Relaxed structures from a DFT study of these cases:
- Ni in place of one Si atom in the top plane of the Si-terminated C49-TiSi2(021) surface; axes a < c < b
- Ni in place of one Si atom 0.3 Å below the Si-terminated C49-TiSi2(021) surface; axes a < c < b
- Ni in place of one Si atom 5.1 Å below the Si-terminated C49-TiSi2(021) surface; axes a < c < b
- Ni in place of one Si atom 5.4 Å below the Si-terminated C49-TiSi2(021) surface; axes a < c < b

They can include metastable forms, forms that only their symmetry keeps from distorting, and reference structures, such as a clean host or a free molecule. Many lattices were held, and may come from another functional. Learned potentials proposed many of the starting structures, and made any amorphous part.

A slab (1 Ni, 47 Si and 24 Ti atoms), relaxed in rev-vdW-DF2 with the first 24 atoms held:
72
Lattice="9.3262 0 0 -3.2944 8.7249 0 0 0 25.3" pbc="T T F"
Si 5.663 0.383 5.5
Si 7.674 3.291 5.5
Si 0.358 6.2 5.5
Si 3.088 2.163 5.871
Si 5.099 5.072 5.871
Si -2.217 7.98 5.871
Ti 8.273 0.728 6.526
Ti 0.958 3.636 6.526
Ti 2.968 6.545 6.526
Ti 5.544 2.615 6.798
Ti -1.771 5.523 6.798
Ti 0.239 8.431 6.798
Si 1.403 1.179 7.454
Si 3.414 4.087 7.454
Si 5.425 6.996 7.454
Si 6.144 0.051 7.824
Si 8.154 2.959 7.824
Si 0.839 5.868 7.824
Si 4.296 1.328 8.66
Si 6.307 4.237 8.66
Si -1.009 7.145 8.66
Si 9.037 0.2 9.031
Si 1.721 3.109 9.031
Si 3.732 6.017 9.031
Ti 6.914 1.667 9.702
Ti -0.401 4.576 9.702
Ti 1.613 7.482 9.702
Ti 2.172 0.648 10.002
Ti 4.189 3.557 10.005
Ti 6.195 6.458 10.005
Si 0.044 2.119 10.627
Si 2.063 5.023 10.64
Si 4.072 7.929 10.64
Si 4.779 0.999 10.981
Si 6.789 3.903 10.989
Si -0.53 6.81 10.981
Si 2.945 2.268 11.853
Si 4.961 5.167 11.874
Si -2.365 8.077 11.853
Si 7.668 1.149 12.228
Si 0.35 4.054 12.228
Si 2.38 6.951 12.241
Ti 5.542 2.612 12.849
Ti -1.77 5.525 12.849
Ti 0.257 8.419 12.811
Ti 0.802 1.595 13.123
Ti 2.833 4.498 13.169
Ti 4.835 7.395 13.169
Si 6.008 0.155 13.806
Si 7.991 3.072 13.833
Si 0.693 5.958 13.806
Si 3.462 1.845 14.163
Si 5.489 4.802 14.215
Si -1.787 7.743 14.163
Si 8.965 0.298 14.99
Si 1.604 3.141 14.99
Si 3.688 6.047 15.205
Si 1.016 7.895 15.435
Si 6.282 2.11 15.505
Si -1.039 5.011 15.505
Ti 4.099 3.463 15.949
Ti 6.251 6.575 15.95
Ti 2.138 0.671 16.006
Ti 1.45 5.393 16.227
Ti 3.51 8.372 16.227
Ti -0.542 2.524 16.297
Si 4.686 0.998 17.008
Si -0.562 6.897 17.008
Si 6.59 4.041 17.059
Si 9.134 0.076 17.321
Si 1.871 3.061 17.321
Ni 4.593 5.421 17.265

A slab (1 Ni, 47 Si and 24 Ti atoms), relaxed in rev-vdW-DF2 with the first 24 atoms held:
72
Lattice="9.3262 0 0 -3.2944 8.7249 0 0 0 25.3" pbc="T T F"
Si 5.663 0.383 5.5
Si 7.674 3.291 5.5
Si 0.358 6.2 5.5
Si 3.088 2.163 5.871
Si 5.099 5.072 5.871
Si -2.217 7.98 5.871
Ti 8.273 0.728 6.526
Ti 0.958 3.636 6.526
Ti 2.968 6.545 6.526
Ti 5.544 2.615 6.798
Ti -1.771 5.523 6.798
Ti 0.239 8.431 6.798
Si 1.403 1.179 7.454
Si 3.414 4.087 7.454
Si 5.425 6.996 7.454
Si 6.144 0.051 7.824
Si 8.154 2.959 7.824
Si 0.839 5.868 7.824
Si 4.296 1.328 8.66
Si 6.307 4.237 8.66
Si -1.009 7.145 8.66
Si 9.037 0.2 9.031
Si 1.721 3.109 9.031
Si 3.732 6.017 9.031
Ti 6.911 1.67 9.699
Ti -0.403 4.577 9.7
Ti 1.605 7.486 9.699
Ti 2.177 0.651 10.007
Ti 4.182 3.55 10.007
Ti 6.193 6.464 9.999
Si 0.052 2.119 10.638
Si 2.058 5.019 10.639
Si 4.061 7.938 10.623
Si 4.777 0.996 10.991
Si 6.789 3.899 10.985
Si -0.523 6.813 10.985
Si 4.961 5.171 11.847
Si -2.359 8.074 11.847
Si 2.976 2.241 11.913
Si 7.657 1.151 12.222
Si 0.362 4.048 12.238
Si 2.354 6.972 12.222
Ti -1.748 5.507 12.836
Ti 5.545 2.623 12.859
Ti 0.232 8.428 12.859
Ti 0.809 1.577 13.138
Ti 2.832 4.503 13.138
Ti 4.814 7.418 13.108
Si 5.972 0.17 13.826
Si 7.996 3.044 13.837
Si 0.703 5.986 13.837
Si 5.511 4.852 14.162
Si -1.865 7.672 14.163
Si 3.544 1.848 14.321
Si 8.878 0.251 14.97
Si 1.658 3.152 15.009
Si 3.628 6.148 14.97
Si 6.221 2.098 15.524
Si -0.985 4.98 15.455
Si 0.962 7.981 15.524
Ti 1.979 0.57 15.968
Ti 4.187 3.765 15.968
Ti 6.167 6.482 16.001
Ti -0.476 2.507 16.282
Ti 1.508 5.376 16.282
Ti 3.449 8.362 16.253
Ni 4.183 1.406 16.673
Si 6.757 3.958 17.038
Si -0.59 6.822 17.038
Si 9.087 0.088 17.302
Si 2.074 2.865 17.336
Si 3.854 6.01 17.302

A slab (1 Ni, 47 Si and 24 Ti atoms), relaxed in rev-vdW-DF2 with the first 24 atoms held:
72
Lattice="9.3262 0 0 -3.2944 8.7249 0 0 0 25.3" pbc="T T F"
Si 5.663 0.383 5.5
Si 7.674 3.291 5.5
Si 0.358 6.2 5.5
Si 3.088 2.163 5.871
Si 5.099 5.072 5.871
Si -2.217 7.98 5.871
Ti 8.273 0.728 6.526
Ti 0.958 3.636 6.526
Ti 2.968 6.545 6.526
Ti 5.544 2.615 6.798
Ti -1.771 5.523 6.798
Ti 0.239 8.431 6.798
Si 1.403 1.179 7.454
Si 3.414 4.087 7.454
Si 5.425 6.996 7.454
Si 6.144 0.051 7.824
Si 8.154 2.959 7.824
Si 0.839 5.868 7.824
Si 4.296 1.328 8.66
Si 6.307 4.237 8.66
Si -1.009 7.145 8.66
Si 9.037 0.2 9.031
Si 1.721 3.109 9.031
Si 3.732 6.017 9.031
Ti 6.913 1.668 9.612
Ti -0.409 4.592 9.684
Ti 1.592 7.485 9.685
Ti 2.177 0.65 9.988
Ti 4.193 3.548 9.989
Ti 6.193 6.459 9.988
Si 2.053 5.028 10.624
Si -0.017 2.083 10.682
Si 4.077 8.005 10.682
Si 4.904 0.981 11.033
Si 6.846 3.791 11.033
Si -0.564 6.838 10.982
Si -2.441 8.135 11.82
Si 2.992 2.242 11.853
Si 4.991 5.134 11.853
Ni 7.558 1.223 12.107
Si 0.333 4.058 12.205
Si 2.353 6.98 12.205
Ti -1.79 5.538 12.831
Ti 0.218 8.443 12.831
Ti 5.483 2.657 12.896
Ti 0.84 1.617 13.124
Ti 2.807 4.507 13.124
Ti 4.816 7.367 13.124
Si 6.078 0.226 13.715
Si 7.968 2.959 13.715
Si 0.664 5.989 13.785
Si 3.456 1.899 14.212
Si 5.476 4.82 14.212
Si -1.889 7.753 14.158
Si 8.837 0.338 14.901
Si 1.595 3.197 14.982
Si 3.604 6.103 14.982
Si -1.066 5.007 15.409
Si 0.97 7.954 15.409
Si 6.25 2.127 15.482
Ti 2.078 0.692 15.98
Ti 4.106 3.609 16
Ti 6.119 6.536 15.98
Ti -0.563 2.542 16.281
Ti 1.449 5.446 16.263
Ti 3.454 8.354 16.281
Si 4.65 1.059 17.018
Si 6.684 4.001 17.018
Si -0.628 6.881 16.969
Si 9.11 0.149 17.237
Si 1.807 3.053 17.302
Si 3.814 5.956 17.302
